crystal & space group & case & functional & remark & result \\
\hline
tetragonal ZrS & No. 129 & P_S, 1 of 16 replaced & DFT-PBEsol & - & energy of substitution 0.47 eV \\
GaAl3PAs3 & P3m1 & Ge substituting for P, 1 in 4 & DFT-r2SCAN & - & unit-cell parameter a 3.974 angstrom; lattice constant c 13.15 angstrom; mean dopant-site bond length (CN = 4) 2.453 angstrom; change in cell volume per atom 0.994 % \\
rhombohedral Sc4Pd2AgGa & No. 166 & neutral V_Ag, 32 atoms per supercell & DFT-r2SCAN & - & density of electronic states g(E) within roughly 0.4 eV on either side of the Fermi level 0.651 states/eV per atom \\
tetragonal CrMn2Ga(110) surface & No. 123 & film thickness 8.0 Å & DFT-r2SCAN & doubtful & work function φ 4.34 eV \\
FeRh2Ge & - & thin (100)-oriented layer, about 8 Å thick, orientation given in the ordered crystal's axes, with manganese in place of the outermost iron & DFT-r2SCAN & - & magnetic moment per atom 1.14 Bohr magnetons per atom \\
trigonal Ru2CoAl3 & No. 164 & Ag_Ru, 1 of 12 replaced & MACE-MPA-0 (machine-learned potential) & - & energy of substitution 1.11 eV \\
orthorhombic Au4ZnGe(010) surface & No. 70 & film thickness 6.7 Å & DFT-PBEsol & - & mean distance to the closest neighbouring atom 2.676 angstrom; slab thickness d between the centres of the outermost atoms 4.676 angstrom; shortest nearest-neighbor distance 2.667 angstrom \\
orthorhombic V3SiC(110) surface & No. 63 & film thickness 8.6 Å & DFT-r2SCAN & - & work function φ 3.71 eV \\